First-principles data

Task: estimate the PBEsol result for Ta2NbW5 in Amm2.
Answer: isotropic aggregate VP 4.975 km s⁻¹, speed of sound (shear waves, polycrystal) 2.589 km s⁻¹ and Debye temperature from elastic constants 340.4 K